{"compound": "HfTiBr6Cl2", "space_group": "P2", "method": "DFT-HSE06", "remark": "doubtful: it includes the strain energy of another functional's geometry", "HfTiCl8–HfTiBr8 mixing energy (P2 endmembers as reference) [meV atom⁻¹]": 3.158}